First-principles data

Ni on Ga's site in zinc-blende GaP (space group F-43m) was studied in DD-RSH-CAM, where its closest nickel–phosphorus distance, charge state 0 equals 2.34 angstrom, its Ni dopant offset from the lattice site at q = 0 equals 0.10 angstrom, its closest nickel–phosphorus distance, charge state -1 equals 2.34 angstrom and its Ni dopant offset from the lattice site at q = -1 equals 0.10 angstrom. Within LAK on r2SCAN geometries, an O atom (bonded to 3 In; 3.49 Å from the defect) at interstitial H (charge +1; as a hydroxyl; nearest metals In at 2.4 Å, Zn at 2.5 Å, In at 2.6 Å, Zn at 2.9 Å and In at 3.2 Å) in a-InZnO (In:Zn = 5:1) (remark: such values missed their lab check; a learned potential made the glass) is found to have a nuclear quadrupole coupling constant C_Q of ¹⁷O of 4.06 MHz. Within B2GP-PLYP-D3(BJ)//ωB97X-D3(BJ), the gas-phase dissociative ionization e⁻ + Mo(EtCp)(CO)2(NO) → Mo(EtCp)(CO)(NO) + CO⁺ + 2 e⁻ (remark: not checked against measurements) is found to have a 0 K thermochemical limit for the reaction of 16.31 eV. Al self-diffusion along the Σ11 (113)[1-10] symmetric tilt grain boundary in fcc Al was studied in r²SCAN (remark: this method missed its lab check), where its V_Al formation energy equals 0.66 eV and its energy of formation of an Al self-interstitial equals 1.96 eV. Within ωB97M-V without VV10//ωB97X-D3(BJ), gaseous TiCp(NH2)3 (name: triamido(cyclopentadienyl)titanium) is found to have a permanent dipole moment of 0.17 D. the elementary step acac* → CH₃CCHC(CH₃)O* + O* on CoAl(110) terminated by both Al and Co (acac: acetylacetonate) was studied in r2SCAN+rVV10//rev-vdW-DF2 (remark: the same calculation in rev-vdW-DF2 missed its lab check; the slab's lower magnetic state isn't used), where its reaction barrier measured from the adsorbed reactant equals 0.65 eV. a freestanding (111)-oriented ZrO₂ thin film 5 cation layers thick, cut from the ferroelectric orthorhombic Pca2_1 phase (polar axis c, with 2 × (OH⁻ added on the positive face and H⁺ added on the negative face) per 46 Å² cell) was studied in r2SCAN+rVV10 (remark: not checked against measurements), where its average metal–oxygen bond distance for O bonded to 3 cations at the positively poled surface equals 2.17 angstrom, its average Bader charge of O_3c on the P+ surface equals -1.34 e, its average metal–oxygen bond distance for O bonded to 4 cations at the positively poled surface equals 2.19 angstrom, its average Bader charge of O_4c on the P+ surface equals -1.34 e, its average cation–OH bond length for 2-fold coordinated OH on the positive polar surface equals 2.23 angstrom and its Bader charge averaged over OH species bonded to 2 cations at the surface with positive bound charge equals -0.72 e. Within PBEsol + Boltzmann transport with a constant mean free path, Cu2 Li1 Sn1 (space group P6₃/mmc) (r2SCAN structure) (remark: not checked against measurements) is found to have a [ρ(B) − ρ(0)]/ρ(0) (orbital, B ⊥ J, mean of three axes, Bλ = 100 T nm) of 1.2 %, a [ρ(B) − ρ(0)]/ρ(0) (orbital, B ⊥ J, mean of three axes, Bλ = 1000 T nm) of 24 %, a three-axis-averaged longitudinal orbital magnetoresistance at Bλ = 100 T·nm of 0.35 % and a three-axis-averaged longitudinal orbital magnetoresistance at Bλ = 1000 T·nm of 6.6 %.